Computed values

Formula; Space group; System; Functional; Remark; Result
In2Mg2O5; P6_3/mmc; +1% equibiaxial strain in (11-20); DFT (r2SCAN); -; "energy relative to the unstrained structure 1.349 meV per atom; mean in-plane normal stress in the tension-positive convention 1.849 GPa"
Ge3Si2Sn3; Pmm2; [010] axis strained by +2%, remaining dimensions unchanged; GFN1-xTB (tight binding); -; "energy relative to the unstrained structure 3.686 meV per atom; applied uniaxial stress (σ > 0 for tension) 2.170 GPa"
InNaO2; R-3m; +2.4% equibiaxial strain in (0001); DFT-PBE; -; "energy relative to the unstrained structure 10.89 meV per atom; mean in-plane normal stress in the tension-positive convention 5.593 GPa"
PbO; -; sheet, +2% biaxial strain in its plane; DFT-PBE; -; "energy relative to the unstrained structure 4.328 meV per atom; average in-plane stress (tensile positive) 0.946 N/m"
C4Fe3Ru; R3; -1.5% equibiaxial strain in (11-20); PET-OMAD-S (machine-learned potential); -; "energy relative to the unstrained structure 6.173 meV per atom; mean in-plane normal stress in the tension-positive convention -7.636 GPa"
Mo3Se8W; P-6m2; under +3% shear between [0001] and [11-20]; PET-MAD-S 1.6+D3(BJ) (machine-learned potential); -; "energy relative to the unstrained structure 0.630 meV per atom; shear stress τ 0.346 GPa"
PbCd4Se5; Imm2; +0.75% biaxial strain in the (010) plane; PET-OMAD-S (machine-learned potential); -; "energy relative to the unstrained structure 0.426 meV per atom; mean in-plane normal stress in the tension-positive convention 0.329 GPa"
AgAuPt2; P2/m; under +3.6% shear between [010] and [001]; EAM (force field); -; "energy relative to the unstrained structure 3.316 meV per atom; shear stress τ 1.887 GPa"
nevskite (BiSe); -; +1.6% biaxial strain parallel to (0001), zero out-of-plane strain; PBE+D3(BJ); -; "energy relative to the unstrained structure 4.577 meV per atom; mean in-plane normal stress in the tension-positive convention 1.668 GPa"
C2VW; Pmm2; -4.5% biaxial strain parallel to (001), zero out-of-plane strain; MACE-MPA-0 (machine-learned potential); -; "energy relative to the unstrained structure 132.8 meV per atom; mean in-plane normal stress in the tension-positive convention -54.05 GPa"
CaMgF4; Cmmm; +2.4% uniaxial strain along [100]; MACE-MPA-0 (machine-learned potential); -; "energy relative to the unstrained structure 3.273 meV per atom; applied uniaxial stress (σ > 0 for tension) 3.111 GPa"
Cd2HgSTe2; Imm2; -0.8% uniaxial strain along [001]; DFT (LDA); -; "energy relative to the unstrained structure 0.144 meV per atom; applied uniaxial stress (σ > 0 for tension) -0.192 GPa"
Al2GaO6Sc; R3; +3% equibiaxial strain in (0001); DFT-PBE; -; "energy relative to the unstrained structure 22.91 meV per atom; mean in-plane normal stress in the tension-positive convention 12.23 GPa"
MgCuZn; Imma; +1.6% biaxial strain in the (001) plane, other dimensions held; PET-MAD-S 1.6 (machine-learned potential); -; "energy relative to the unstrained structure 4.381 meV per atom; mean in-plane normal stress in the tension-positive convention 2.852 GPa"
NiAs-type MoN; P63/mmc; +2.25% biaxial strain in the (0001) plane; SevenNet-0 (machine-learned potential); -; "energy relative to the unstrained structure 17.70 meV per atom; mean in-plane normal stress in the tension-positive convention 11.96 GPa"
MoSeTe; P-3m1; -3.6% equibiaxial strain in (0001); PBE+D3(BJ); -; "energy relative to the unstrained structure 36.40 meV per atom; mean in-plane normal stress in the tension-positive convention -7.774 GPa"
AlI3; -; 2D form, +1% equibiaxial in-plane strain; DFT-PBE; -; "energy relative to the unstrained structure 1.003 meV per atom; average in-plane stress (tensile positive) 0.332 N/m"
Co2NiSi6; I4/mmm; +2% biaxial strain parallel to (100), zero out-of-plane strain; PET-OMat-S (machine-learned potential); -; "energy relative to the unstrained structure 9.651 meV per atom; mean in-plane normal stress in the tension-positive convention 5.755 GPa"
Sc3Al2N5; R-3m; +1.5% shear strain between [1-100] and [0001]; PET-OMat-S (machine-learned potential); -; "energy relative to the unstrained structure 0.883 meV per atom; shear stress τ 1.887 GPa"
RbCl; Pm-3m; +2% biaxial strain in the (111) plane; SevenNet-0+D3(BJ) (machine-learned potential); -; "energy relative to the unstrained structure 2.115 meV per atom; mean in-plane normal stress in the tension-positive convention 0.548 GPa"
Cu2O2Pb; C2/c; under +2.25% shear between [100] and [010]; PET-MAD-S 1.6 (machine-learned potential); -; "energy relative to the unstrained structure 0.396 meV per atom; shear stress τ 0.396 GPa"
I3PbTl; Cmcm; under +3% shear between [001] and [100]; PET-MAD-S 1.6 (machine-learned potential); -; "energy relative to the unstrained structure 0.808 meV per atom; shear stress τ 0.204 GPa"
Al2GaP3; Cc; +3% equibiaxial strain in (001); DFT-PBEsol; -; "energy relative to the unstrained structure 20.31 meV per atom; mean in-plane normal stress in the tension-positive convention 5.175 GPa"
zinc-blende GaP; F-43m; +2.4% biaxial strain in the (001) plane, other dimensions held; GFN1-xTB (tight binding); -; "energy relative to the unstrained structure 11.87 meV per atom; mean in-plane normal stress in the tension-positive convention 3.323 GPa"
ScZnInO4; R3m; +2% biaxial strain in the (0001) plane; SevenNet-l3i5 (machine-learned potential); -; "energy relative to the unstrained structure 8.680 meV per atom; mean in-plane normal stress in the tension-positive convention 5.114 GPa"
ZrTi3O8; Cm; -3% biaxial strain in the (100) plane, other dimensions held; MACE-MPA-0+D3(BJ) (machine-learned potential); -; "energy relative to the unstrained structure 27.93 meV per atom; mean in-plane normal stress in the tension-positive convention -11.87 GPa"
HfO4Zr; Cmmm; uniaxially strained by +3% along [100]; DFT-PBEsol; -; "energy relative to the unstrained structure 12.60 meV per atom; applied uniaxial stress (σ > 0 for tension) 10.84 GPa"
O9Pb3Sn2Ti; Pm; +0.8% equibiaxial strain in (001); MACE-MPA-0 (machine-learned potential); -; "energy relative to the unstrained structure 0.947 meV per atom; mean in-plane normal stress in the tension-positive convention 1.345 GPa"
HfSeSi; P4/nmm; +2% equibiaxial strain in (001); DFT-PBEsol; doubtful; energy relative to the unstrained structure 9.293 meV per atom
cubic Laves phase Ni2Sc; -; +1% equibiaxial strain in (001); PET-OMAD-S (machine-learned potential); -; "energy relative to the unstrained structure 1.708 meV per atom; mean in-plane normal stress in the tension-positive convention 2.043 GPa"
InLuV; Fmm2; +1.5% biaxial strain parallel to (010), zero out-of-plane strain; MACE-MPA-0 (machine-learned potential); -; "energy relative to the unstrained structure 4.390 meV per atom; mean in-plane normal stress in the tension-positive convention 2.128 GPa"
CoPt2Ni; P3m1; -3% biaxial strain in the (0001) plane; PET-OMat-S (machine-learned potential); -; "energy relative to the unstrained structure 35.25 meV per atom; mean in-plane normal stress in the tension-positive convention -15.04 GPa"